{"compound": "bare W(110) compared with AlN(0001) terminated on its top Al atoms by NH₂ (three sites in four) and NH₃ (one site in four)", "system": "initial uptake of tetrakis(dimethylamido)hafnium after the inhibitor 3-hexyne (100 Pa; a layer with a one-molecule gap in each cell wherever it stays), at 10 Pa precursor", "method": "transition-state theory on rev-vdW-DF2//r²SCAN+rVV10 (no better than guessing on published processes)", "remark": "this method missed its lab check on sticking probabilities; first steps on ideal surfaces, not a film's selectivity; this approach missed its lab check on selectivity; uptake on W(110) is rough", "log10[uptake rate on W(110) / uptake rate on AlN] at 150 °C": 1.0, "log10[uptake rate on W(110) / uptake rate on AlN] at 250 °C": 0.3, "log10[uptake rate on W(110) / uptake rate on AlN] at 350 °C": -0.1}